Q: What does DFT-r2SCAN give for the recoil ejection of N from the surface of bare β-Si3N4(10-10) (1.32 nm² slab at 0 K, outermost N launched along the outward normal, 2 bonds to substrate Si) (remark: not checked against measurements)?
A: The energy required to fully detach neutral N without re-optimisation of any atomic positions is 7.93 eV.

Task: estimate the r2SCAN on HSE06 geometries result for Ga_N in GaN (gallium nitride) (charge +3, spin 1/2, about Cs symmetry, nucleus: N with 4 Ga at 1.85 to 1.97 Å, 3.49 Å from the atom with the most spin, mean of 2 alike) (remark: this charge is never the stable one).
Answer: CQ(¹⁴N) 0.69 MHz and Voronoi atomic spin population ρ 0.033 electrons

Task: estimate the rev-vdW-DF2 result for H2* on Pt(111).
Answer: change in zero-point energy upon adsorption 0.03 eV, net charge of the adsorbed species by Bader analysis -0.01 e, adsorbate-induced work function change, one adsorbate per 1.29 nm² -0.04 eV and maximum harmonic vibrational wavenumber of the adsorbate 4199 cm⁻¹

Q: What does harmonic transition-state theory on RPBE//rev-vdW-DF2 give for the reaction CH3CH2C* → CH3CHC* + H* on Si-terminated ZrSi2(021) (axes c < a < b)?
A: The decadic logarithm of the forward rate coefficient in s⁻¹ at 200 °C is 3.4, the decadic logarithm of the forward rate coefficient in s⁻¹ at 300 °C is 5.0, the decadic logarithm of the forward rate coefficient in s⁻¹ at 400 °C is 6.1 and the log10 of the reverse rate coefficient in s⁻¹ per surface site at 300 °C, for unit coverages of the reacting species is 6.7.

Q: What does r2SCAN+rVV10//rev-vdW-DF2 give for the reaction SiClCH3* → CH3* + SiCl* on Ru(0001) (remark: not checked against measurements)?
A: The reaction energy E_rxn, non-interacting separate adsorbates is -0.15 eV.

Q: What does DFT-r2SCAN give for the (N_O–C_O) defect complex in α-quartz SiO2 (charge 0, C1 symmetry, atom: the defect's N, with 1 C and 2 Si as neighbours)?
A: The Einstein wavenumber ν̃_E in the stiffest direction with the remaining atoms held fixed is 865 cm⁻¹, the ν̃_E (intermediate-stiffness axis, all other atoms fixed) is 805 cm⁻¹ and the lowest vibrational wavenumber from the single-atom partial Hessian (all other atoms frozen) is 405 cm⁻¹.

Q: What does B3LYP-D4/C-PCM with 12 explicit outer waters give for [Hf(C2O4)(OH)4]2− in water (octahedral, singlet, ligand bound by 2 carboxyl O; ligand, in any protonation state: oxalate)?
A: The mean hafnium–carboxyl oxygen bond length is 2.239 Å, the d_avg(Hf–OH) is 2.068 Å, the number of solute–outer water hydrogen bonds with the solute as donor is 4 and the number of H-bonds accepted from outer-shell waters is 11.

Q: What does HISS give for an O vacancy with 2 Al in place of 2 Hf beside it near the interface of amorphous HfO2 on amorphous In2O3 (1.0 Å into the amorphous HfO2 from interface 1) (remark: one site in one model; shallow levels aren't counted)?
A: The q(EF = E_VBM), a-In2O3 is 2 e and the equilibrium charge state at EF = EC in a-In2O3 is 0.00 e.

Task: estimate the r2SCAN+rVV10 result for the reaction BCl3(g) + H* → BCl2* + HCl(g) (exchange with a surface group; the two bonds swap partners) at a surface Ge atom next to Si on H-passivated Si(001)-(2×1) (cell cross-section 2.36 nm² parallel to the surface).
Answer: r(B-Ge), bond formed, in the product geometry 2.05 Å

Q: What does optB88-vdW//rev-vdW-DF2 give for the fragmentation of adsorbed CCCCC into CCC and C2 adspecies on Si-terminated t-WSi2(112) (remark: the same calculation in rev-vdW-DF2 missed its lab check; the surface itself rearranges)?
A: The Ea from the adsorbed reactant is 1.94 eV.

Q: What does r2SCAN+rVV10 give for F_Se in free-standing monolayer Janus 2H-WSSe (remark: not checked against measurements)?
A: The neutral-state formation energy with gaseous F2 and solid selenium as the reference phases is -0.78 eV.

Q: What does rev-vdW-DF2//r2SCAN+rVV10 give for the reaction OH* + HexSH → C6H13S* + H2O (HexSH = hexanethiol) on a-HfO2 slab with 6.7 surface OH per nm² (cell footprint 1.19 nm²) (remark: r2SCAN+rVV10 missed its lab check on barriers; a higher saddle may lie on the way; an approximate top, which may be no true saddle; one patch of a glass that a learned potential made)?
A: The activation barrier from the adsorbed state is 0.40 eV and the apparent barrier (transition state vs. separated reactants) is -0.68 eV.